Computed values

We ran DFT (r2SCAN) on monoclinic La4RuIr2 (C2/m) and found that its unscreened Drude ħω_p is 2.86 eV, its unscreened plasma energy (minimum over polarisation directions) is 2.47 eV, its lowest plasmon energy is 12.27 eV, its solar absorptance αs (opaque) is 46 %, its daylight transmittance of a 10 nm film is 21 % and its hyperbolic spectral bandwidth Δ(ħω) is 0.00 eV.
We ran r2SCAN+rVV10 on cubic CaPt4Bi12 (Im-3) and found that its unscreened Drude ħω_p is 3.57 eV, its lowest plasmon energy is 13.18 eV, its plasmonic quality factor −ε1/ε2 at 633 nm is 0.29, its solar absorptance αs (opaque) is 36 %, its daylight transmittance of a 10 nm film is 20 % and its ⟨ε2^inter⟩ (800–2500 nm) is 47.
We ran DFT (r2SCAN) on ε-NiIn (P6/mmm) and found that its unscreened Drude ħω_p is 5.17 eV, its unscreened plasma energy (minimum over polarisation directions) is 3.00 eV, its lowest plasmon energy is 12.22 eV, its plasmonic quality factor −ε1/ε2 at 633 nm is 0.34, its solar absorptance αs (opaque) is 38 % and its daylight transmittance of a 10 nm film is 33 %.
When CaPtGe2Si (I4mm) is calculated with DFT (r2SCAN), the unscreened Drude ħω_p is 5.06 eV, the unscreened plasma energy (minimum over polarisation directions) is 4.63 eV, the lowest plasmon energy is 16.03 eV, the plasmonic quality factor −ε1/ε2 at 633 nm is 0.21, the solar absorptance αs (opaque) is 41 % and the daylight transmittance of a 10 nm film is 33 %.
We ran DFT (r2SCAN) on orthorhombic LaZn5 (Cmmm) and found that its unscreened Drude ħω_p is 4.97 eV, its unscreened plasma energy (minimum over polarisation directions) is 4.63 eV, its lowest plasmon energy is 12.42 eV, its plasmonic quality factor −ε1/ε2 at 633 nm is 0.61, its solar absorptance αs (opaque) is 28 % and its daylight transmittance of a 10 nm film is 17 %.
We ran DFT (r2SCAN) on Mg2RhZn6 (P42/mnm) and found that its unscreened Drude ħω_p is 6.05 eV, its unscreened plasma energy (minimum over polarisation directions) is 5.77 eV, its lowest plasmon energy is 13.41 eV, its plasmonic quality factor −ε1/ε2 at 633 nm is 0.72, its solar absorptance αs (opaque) is 28 % and its daylight transmittance of a 10 nm film is 21 %.
When monoclinic PdTe2Se2 (C2/m) is calculated with r2SCAN+rVV10, the unscreened Drude ħω_p is 3.11 eV, the unscreened plasma energy (minimum over polarisation directions) is 2.63 eV, the lowest plasmon energy is 15.93 eV, the plasmonic quality factor −ε1/ε2 at 633 nm is 0.25, the solar absorptance αs (opaque) is 47 % and the daylight transmittance of a 10 nm film is 35 %.
When Ba2ZnIn3Sn4 (P-4m2) is calculated with DFT (r2SCAN), the unscreened Drude ħω_p is 4.56 eV, the unscreened plasma energy (minimum over polarisation directions) is 1.14 eV, the lowest plasmon energy is 10.91 eV, the solar absorptance αs (opaque) is 38 %, the daylight transmittance of a 10 nm film is 17 % and the hyperbolic spectral bandwidth Δ(ħω) is 0.30 eV.
When hexagonal SrCuGa (P-62m) is calculated with DFT (r2SCAN), the unscreened Drude ħω_p is 4.34 eV, the unscreened plasma energy (minimum over polarisation directions) is 4.18 eV, the lowest plasmon energy is 12.03 eV, the plasmonic quality factor −ε1/ε2 at 633 nm is 0.40, the solar absorptance αs (opaque) is 39 % and the daylight transmittance of a 10 nm film is 32 %.
When orthorhombic Ca3LaAu2 (Pmc21) is calculated with DFT (r2SCAN), the unscreened Drude ħω_p is 1.98 eV, the unscreened plasma energy (minimum over polarisation directions) is 1.47 eV, the lowest plasmon energy is 3.85 eV, the optical transparency window width ΔE above the plasmon is 0.00 eV, the plasmonic quality factor −ε1/ε2 at 633 nm is 0.74 and the solar absorptance αs (opaque) is 35 %.
When cubic LiRhGa2 (Fm-3m) is calculated with DFT (r2SCAN), the unscreened Drude ħω_p is 7.58 eV, the lowest plasmon energy is 13.76 eV, the plasmonic quality factor −ε1/ε2 at 633 nm is 0.60, the solar absorptance αs (opaque) is 31 %, the daylight transmittance of a 10 nm film is 46 % and the ⟨ε2^inter⟩ (800–2500 nm) is 13.
When orthorhombic BaAu3Sb (Cmcm) is calculated with r2SCAN+rVV10, the unscreened Drude ħω_p is 2.27 eV, the unscreened plasma energy (minimum over polarisation directions) is 2.14 eV, the lowest plasmon energy is 10.54 eV, the plasmonic quality factor −ε1/ε2 at 633 nm is 0.05, the solar absorptance αs (opaque) is 43 % and the daylight transmittance of a 10 nm film is 27 %.
We ran DFT (r2SCAN) on hexagonal CaPt3Sn2 (P6/mmm) and found that its unscreened Drude ħω_p is 5.50 eV, its unscreened plasma energy (minimum over polarisation directions) is 3.67 eV, its lowest plasmon energy is 14.56 eV, its plasmonic quality factor −ε1/ε2 at 633 nm is 0.41, its solar absorptance αs (opaque) is 41 % and its daylight transmittance of a 10 nm film is 34 %.
We ran DFT (r2SCAN) on tetragonal Mg12InSn3 (P4/mmm) and found that its unscreened Drude ħω_p is 6.41 eV, its unscreened plasma energy (minimum over polarisation directions) is 6.11 eV, its lowest plasmon energy is 12.17 eV, its plasmonic quality factor −ε1/ε2 at 633 nm is 0.49, its solar absorptance αs (opaque) is 26 % and its daylight transmittance of a 10 nm film is 12 %.
We ran DFT (r2SCAN) on Mg2Pd8Zn (P4/mmm) and found that its unscreened Drude ħω_p is 4.17 eV, its unscreened plasma energy (minimum over polarisation directions) is 4.12 eV, its plasmonic quality factor −ε1/ε2 at 633 nm is 0.28, its solar absorptance αs (opaque) is 35 %, its daylight transmittance of a 10 nm film is 26 % and its hyperbolic spectral bandwidth Δ(ħω) is 0.00 eV.
We ran DFT (r2SCAN) on PtSc6Se3S2 (C2/m) and found that its unscreened Drude ħω_p is 2.57 eV, its unscreened plasma energy (minimum over polarisation directions) is 1.96 eV, its lowest plasmon energy is 17.88 eV, its plasmonic quality factor −ε1/ε2 at 633 nm is 0.28, its solar absorptance αs (opaque) is 50 % and its daylight transmittance of a 10 nm film is 56 %.